With HSE12, we obtain for GaNb [No. 63] a density of states within about 0.2 eV of the Fermi level of 0.171 states/eV per atom and a mean Fermi velocity of 5.146 10⁵ m/s.
With MACE-MPA-0 (machine-learned potential), we obtain for AgAsCaO4 [No. 82] a formation energy of -1.72 eV/atom.